First-principles data

Calculations on Sc4TiAu5 in P4/mmm with r²SCAN yield a shear modulus of 39.4 GPa, a modulus of elasticity of 107 GPa, a ν of 0.35, a density of 10.6 g/cm^3, a modulus of hydrostatic compression of 120 GPa and a universal elastic anisotropy (A<sub>U</sub>) of 0.94.